r2SCAN+rVV10 predicts that rhenium cluster (n = 3) on a monolayer MoSe2 support (best structure from the search, no reaction with the substrate) (remark: this method missed its lab check; rests on an intact structure that is metastable against reacting with the surface) has a binding energy per atom relative to isolated adatoms (positive = bound) of 2.22 eV, an energy to remove one atom from the cluster as an isolated adatom of 3.65 eV, an E_form per atom (vs. bulk metal) of 4.45 eV and a cohesive energy per atom of the adsorbed cluster, including its bonding to the surface, vs. free atoms (positive = bound) of 3.51 eV. r2SCAN-D4/SMD//B3LYP-D4 predicts that Si(OH)3-H Si-H oxidation by H2O2 with HF, aqueous (stepwise oxidation, alternative to the lowest path found, 3 added explicit waters, 1 M preassembled etchant) (remark: this method missed its lab check; a structure keeps a stray imaginary mode) has a ΔG‡(25 °C, largest rise from reactants or any earlier minimum) of 62.4 kJ mol⁻¹. LDA gives Y/F co-doped SrZrO3 perovskite (1 Y replacing Zr and 1 F replacing O per 8 f.u.) (lowest in energy of the arrangements tried, cell shape and volume relaxed, space group P1) (remark: not checked against measurements) a calculated band gap of 3.55 eV. HSE06 ΔSCF on r2SCAN+rVV10 geometries gives a C atom (bonded to 3 C) of intact adsorbed Pt(MeCp)Me3 on bare GaN (10-10) substrate (adsorbed at an areal density of 1.01/nm²) (remark: not checked against measurements; partly dissociated, with a bond stretched by over 18%; at best metastable, as a reacted form is lower) a core-level C 1s binding-energy shift (relative to C bonded to 3 C and Pt in gaseous Pt(MeCp)Me3) of -1.13 eV. r2SCAN on r2SCAN+rVV10 geometries predicts that a surface W atom (bonded to 10 W, and to O of the adsorbate; 0.1 Å above the adsorbate-free surface's top heavy atom) beside the adsorbed product of the step AlMe2(OiPr) → AlMe(OiPr)* + Me* on clean W(110) surface (adsorbed at an areal density of 0.88/nm²) (remark: the product may have lower forms) has an initial-state Bader charge of W (no core hole) of 0.28 e and a Bader charge on W in the core-hole state, including the charge of the hole of -0.31 e. r²SCAN gives a vacancy of O next to interstitial H in tetragonal SrTiO3 (space group I4/mcm) (charge +1, on the O site with 2 Ti at 1.96 Å and 4 Sr at 2.67 to 2.85 Å) (remark: such values missed their lab check, which had only other elements; the H fills the vacancy) a ΔE_B(Ti 2p) relative to the perfect crystal (initial state, mean of 2 atoms 2.0 Å from the defect centre) of -0.21 eV, a ΔE_B(Sr 3d) relative to the perfect crystal (initial state, mean of 2 atoms 2.7 Å from the defect centre) of -0.03 eV, a ΔE_B(Sr 3d) relative to the perfect crystal (initial state, mean of 2 atoms 2.9 Å from the defect centre) of -0.07 eV and a Sr 3d binding energy shift relative to defect-free bulk in the initial-state approximation (single atom 4.8 Å from the defect centre) of 0.08 eV. LAK on r2SCAN geometries gives an O atom (bonded to 2 In and 1 Ga; 3.03 Å from the defect) at interstitial H (charge +1; as a hydroxyl; nearest metals Ga at 2.5 Å, In at 2.6 Å, In at 2.6 Å, In at 2.8 Å and Zn at 3.2 Å) in amorphous oxide with a metal composition of In:Ga:Zn = 2:3:1 (remark: such values missed their lab check; a learned potential made the glass; includes a lasting rearrangement of the glass) a C_Q(¹⁷O) of 3.49 MHz. HSE06 predicts that tetragonal (P42/nmc) ZrO2 with Y on 3.12% of the cation sites and H on 1.56% of the anion sites (stress-free, one quasi-random Zr31YO63H cell) (remark: not checked against measurements) has a calculated band gap (counting any defect levels) of 5.50 eV. B3LYP-D4/C-PCM with no outer waters predicts that [FeCl3(OH)(H2O)]⁻ in aqueous solution (trigonal bipyramidal, sextet) has a shortest Fe–Cl bond length of 2.293 Å, a largest iron–chlorine bond distance of 2.317 Å, a Fe–OH bond length of 1.867 Å and a Fe–O distance to the aqua ligand of 2.377 Å. r2SCAN molecular dynamics gives the arsenic recoil atom in aluminum arsenide (AlAs) (space group F-43m) (primary knock-on atom with 4 bonds to Al, given 32.6 eV of kinetic energy roughly 3° from [110], 33° from head-on with a bonded neighbor, aimed 0.2 Å wide of the As atom 4.0 Å ahead, one 144-atom simulation at 0 K) a recoil atom displacement after 678.64 fs of 1.58 Å and a recoil atom displacement after 1013.89 fs of 0.50 Å. ωB97M-V//r2SCAN+rVV10 gives SiMe2(NMe2)2 adsorbed on hydroxylated wurtzite ZnO(0001), with 5.6 bridging OH per nm² (adsorbed without dissociation, 0.92/nm²) (remark: not checked against measurements; the slab has an unscreened polarization field; a bond of the surface opens) an adsorption energy (negative if bound) of -1.45 eV. optB88-vdW//rev-vdW-DF2 gives SiCl3I* → SiCl3* + I* on Co/Si-terminated CoSi2(110) (remark: the same calculation in rev-vdW-DF2 missed its lab check) an activation energy from the adsorbed reactant of 0.33 eV and a transition-state energy referenced to the vapour-phase reactant of -0.46 eV. harmonic transition-state theory on optB88-vdW//rev-vdW-DF2 gives the reaction Rh(hfac)(CO)2* → Rh(hfac)(CO)* + CO* on Rh(111) precovered with 10.2 Si per nm² (1.57 nm² cell, hfac: hexafluoroacetylacetonate) (remark: the same calculation in rev-vdW-DF2 missed its lab check on clean surfaces' barriers; the surface itself rearranges; the barrier may be too high, as the path starts above the reactants' lowest state; may be too fast, as any rise to the separated fragments isn't counted) a log10 k_fwd (s⁻¹) at 200 °C of 1.4, a log10 k_fwd (s⁻¹) at 300 °C of 3.7 and a log10 k_fwd (s⁻¹) at 400 °C of 5.3. rev-vdW-DF2 gives the surface step Al(C2H5)3F* → Al(C2H5)2F* + C2H5* on Al-terminated ZrAl3(110) with the D0₂₃ structure (remark: this method puts whole depositions too far uphill) a reaction energy with each species adsorbed separately of -0.41 eV. HSE06 predicts that interstitial H near the interface of Hf0.5Zr0.5O2/SiO2 on Si(001) (interface 2, first SiO2/Hf0.5Zr0.5O2 contact, site 1.7 Å inside a-SiO2, coordinated by 1 O at q = +1, by 2 Hf at q = -1) (remark: one site in one model; its depth differs with its charge; this method missed its lab check) has a (+1/-1) charge transition level above the Si VBM of 0.54 eV, a thermodynamic transition level (+1/-1), energy below the conduction band minimum of Si of 0.59 eV, a defect level (+1/-1) above E_V of a-SiO2 of 4.14 eV, a depth of the (+1/-1) defect level below the conduction band edge of amorphous SiO2 of 3.33 eV, a defect level (+1/-1) above E_V of a-Hf0.5Zr0.5O2 of 3.64 eV and a depth of the (+1/-1) defect level below the conduction band edge of amorphous Hf0.5Zr0.5O2 of 1.67 eV. PBEsol on r2SCAN geometries predicts that Cr diffusing by the vacancy mechanism in iridium silicide (IrSi) (space group Pnma) (at an Ir lattice site with a paired Ir vacancy, cell axes ordered b < a < c) (remark: the same calculation in r2SCAN missed its lab check) has an activation energy of diffusion at a fixed vacancy concentration of 3.03 eV. r²SCAN gives Sb migration by the vacancy mechanism in ScAl (space group Pm-3m) (on Sc's site, paired with a vacancy of Sc) (remark: in the lowest pair an atom of Al has filled the Sc vacancy and left its own site empty) a Bader charge of Sb in the lowest-energy configuration of -1.85 e, a Sb magnetic moment in the lowest-energy configuration of 0 μB, a ground-state relaxation volume of -9.6 Å^3, a shortest Sb–Al interatomic distance in the most stable configuration of 2.91 Å and a shortest Sb–Sc interatomic distance in the most stable configuration of 2.91 Å. LAK with a full core hole on r2SCAN geometries gives an O atom (of a hydroxyl; neighbours Ga at 1.83 Å (which has 4 O), Zn at 2.01 Å (5 O); H at 1.008 Å; 1.01 Å from the defect) at interstitial H (charge +1; as a hydroxyl; nearest metals Ga at 2.3 Å, Ga at 2.4 Å, Zn at 2.5 Å, Zn at 2.6 Å and Ga at 3.1 Å) in amorphous oxide with a metal composition of In:Ga:Zn = 1:4:1 (smeared by 1 eV, energy axis anchored to the peak position measured for ZnO) (remark: such values missed their lab check; a learned potential made the glass) an oxygen K-edge photoabsorption onset (defined by σ reaching 0.25 Mb) of 534.09 eV, an intensity-weighted mean energy of the O K-edge absorption (528–548 eV) of 539.78 eV, an energy position of peak 1 of 3 in the O K-edge X-ray absorption near-edge structure of 536.6 eV, an O K-edge absorption peak energy (2nd of 3 peaks) of 539.7 eV and an energy of the 3rd of 3 absorption maxima at the oxygen K edge of 545.3 eV. one-shot HSE06 on r2SCAN+rVV10 orbitals and geometries predicts that a free-standing (-111) slab of monoclinic (P21/c) ZrO2 with 6 cation layers (2 Zr of the outermost cation layer replaced by Nd, with 1 O vacancy, per 44 Å² cell, no adsorbates) (remark: the same calculation in r2SCAN+rVV10 missed its lab check) has a segregation energy from the film center, negative if favorable of -1.208 eV per Nd. LAK on r2SCAN geometries predicts that an O atom (bonded to 3 Ga; 2.83 Å from the defect) at an O vacancy (charge 0; the missing O was bonded to 2 Ga and 1 Zn; nearest metals Zn at 1.5 Å, Ga at 1.6 Å, Ga at 1.8 Å, Ga at 3.1 Å and Ga at 3.3 Å) in Ga-Zn-O in the amorphous phase (Ga:Zn at. ratio 2:1) (remark: such values missed their lab check; a learned potential made the glass) has a C_Q(¹⁷O) of 5.08 MHz. r²SCAN gives an O atom (bonded to 4 In at 2.08 to 2.33 Å) in In-Ga-O in the amorphous phase (In:Ga at. ratio 2:1) (pristine structure from quench run 8) (remark: such values missed their lab check; a learned potential made the glass) a C_Q(¹⁷O) of 3.07 MHz and a quadrupole asymmetry parameter η of 0.22. DD-r2SCAN gives Zr on La's site next to interstitial O in hexagonal La2O3 (space group P-3m1) (in its lowest form at each charge) (remark: not checked against measurements) a relaxation volume at charge -1, Fermi level at the top of the valence band of 7.4 Å^3, a ΔV_rel (q = -1, E_F = E_C) of 6.9 Å^3, a change in formation energy per unit tensile biaxial strain in the (001) plane for charge state -1 with the Fermi level at the valence band maximum of 74 meV/% and a linear coefficient of E_f(ε) for uniaxial stress in the [100] direction, ε > 0 in tension, charge state -1, ε_F at the VBM of 14 meV/%. DD-RSH-CAM predicts that Ru on Ga's site in luzonite Ga3AlAs4 (space group P-43m) (an ordered alloy) has a ZPL (h⁺ capture at q = -1) of 1.11 eV, a relaxation energy for hole capture in charge state -1 of 0.21 eV, a mean energy of the phonons coupled to hole capture by a centre of charge -1 of 24 meV, a Huang–Rhys factor (lower bound) for hole capture in the -1 charge state of 9.1, a classical activation energy for non-radiative capture of a hole by the defect with charge -1 of 0.94 eV and an E_em (radiative h⁺ capture, initial charge -1) of 0.90 eV. HSE06 gives N on O's site next to Si on Al's site in theta-Al2O3 (space group C2/m) (charge +1, spin 1/2, on the Al site with 4 O at a mean 1.77 Å and the O site with 3 Al at a mean 1.79 Å, about C1 symmetry, nucleus: N with 1 Si at 1.72 Å and 2 Al at 1.86 to 1.97 Å, part of the defect and with the most spin) a ¹⁴N A-tensor eigenvalue of smallest magnitude of -12.8 MHz, a nitrogen-14 hyperfine interaction tensor eigenvalue with the middle absolute value of -13.2 MHz, a principal ¹⁴N hyperfine coupling constant of largest magnitude of 107 MHz and a core-polarization contribution to the ¹⁴N isotropic hyperfine coupling constant of -39.4 MHz. r2SCAN on HSE06 geometries predicts that Os on Mg's site in MgO (space group Fm-3m) (charge +2, spin 1, about D4h symmetry, nucleus: Mg with 6 O at 2.04 to 2.17 Å, 3.04 Å from the atom with the most spin, mean of 8 alike) (remark: the isotropic part lacks core polarization) has a ²⁵Mg Fermi contact term a_iso of -1.09 MHz and a ²⁵Mg axial hyperfine parameter b (A∥ = a + 2b) of -0.18 MHz. RPBE on r2SCAN geometries predicts that diffusion of interstitial Fe in titanium tantalum nitride (TiTaN2) (space group I41/amd) (ordered phase of the alloy) (remark: not checked against measurements) has an activation energy for migration in the [010] direction of 0.63 eV, a 3D migration barrier of 0.69 eV and a dissolution energy of Fe at the rate-limiting saddle point (reference: bulk iron) of 6.10 eV. r²SCAN gives an In atom (bonded to 6 O; to 5 O without the defect; 2.91 Å from the defect) at interstitial H (charge -1; as a hydroxyl; nearest metals Zn at 2.4 Å, Zn at 2.7 Å, In at 2.7 Å, In at 2.9 Å and In at 2.9 Å) in amorphous oxide with a metal composition of In:Ga:Zn = 3:1:1 (remark: not checked against measurements; a learned potential made the glass; metals trap two of the electrons, and in HSE06 such forms are almost never as stable as charge +1; includes a lasting rearrangement of the glass; without the cell's charged background, about 0.2 eV higher per unit of positive charge; with the core hole its sign may differ) an initial-state In 1s core-level shift (CLS) from the mean In binding energy in the defect-free film of 0.11 eV and a defect-induced initial-state shift in the In 1s binding energy of the same atom of 0.16 eV. r²SCAN gives an O vacancy with one H 2.9 Å away (charge 0; as H on metal; the missing O was bonded to 1 Ga and 3 Zn; the metals nearest to the vacant site are Zn at 1.7 Å, Zn at 1.9 Å, Ga at 3.4 Å, Zn at 3.4 Å and Ga at 3.6 Å) in amorphous Ga-Zn oxide (Ga:Zn = 1:2) (remark: not checked against measurements; a learned potential made the glass; this form is never the stable one in HSE06) an rms width of the whole ESR spectrum from In, Ga and H hyperfine coupling of 1.7 mT, a root-mean-square width of the entire electron spin resonance spectrum arising from indium, gallium and hydrogen hyperfine interactions (neglecting the nucleus that broadens it most) of 1.3 mT and a spin-density participation ratio normalised to a cell of about 160 atoms of 0.046. PBEsol (partly with r2SCAN force constants) + T-matrix and Boltzmann transport predicts that Zn on Si's site in 4H-SiC (space group P63mc) (4H polytype, hexagonal (h) Si site, charge -1, 1 unpaired electron, no free-carrier scattering, 1e20 defects/cm³) (remark: the same calculation in r2SCAN missed its lab check on dopants that give free carriers; leaves out scattering by the defect's spin or reorientation; rough, as its electronic state depends on the k-points; sensitive to a small gap between the defect's levels) has a mean inverse phonon lifetime at 2 THz from the defect mass difference alone of 0.16 ns⁻¹, a mean inverse phonon lifetime at 3 THz from the defect mass difference alone of 1.0 ns⁻¹, a mean inverse phonon lifetime at 4 THz from the defect mass difference alone of 4.5 ns⁻¹, a mean inverse phonon lifetime at 6 THz from the defect mass difference alone of 78 ns⁻¹, a mean inverse phonon lifetime at 8 THz from the defect mass difference alone of 94 ns⁻¹ and a mean inverse phonon lifetime at 12 THz from the defect mass difference alone of 48 ns⁻¹. optB88-vdW//rev-vdW-DF2 gives the step Ir(acac)(CO)2* → Ir(CO)2* + acac* on an Ir(111) slab carrying 5.6 preadsorbed CO per nm² (1.61 nm² cell, acac: acetylacetonate) (remark: the same calculation in rev-vdW-DF2 missed its lab check on clean surfaces' barriers; DFT didn't follow the whole path) an activation energy from the adsorbed reactant of 1.04 eV and a transition-state energy referenced to the vapour-phase reactant of -1.12 eV. ωB97M-V/C-PCM//B3LYP-D4 with no outer waters and a literature proton hydration energy predicts that the aqueous equilibrium [Ce(H2PO4)2(H2O)6]⁺ ⇌ [Ce(HPO4)(H2PO4)(H2O)4] + 2 H2O + H⁺ (ligand, in any protonation state: phosphate) (remark: the same calculation in ωB97M-V/SMD missed its lab check) has an acidity constant pK_a at 25 °C of 6.2. PBEsol ΔSCF on r2SCAN+rVV10 geometries predicts that a C atom (bonded to H, N and C; one of 2 alike) of intact adsorbed pyridine on amorphous Ta2O5 surface with OH at an areal density of 4.7 nm⁻² (adsorbed at an areal density of 0.79/nm²) (remark: not checked against measurements; one small patch, and a learned potential made the glass; the surface is metastable, as it has a lower form) has a C 1s binding energy shift with respect to C bonded to H, N and C in pyridine vapor of -0.98 eV.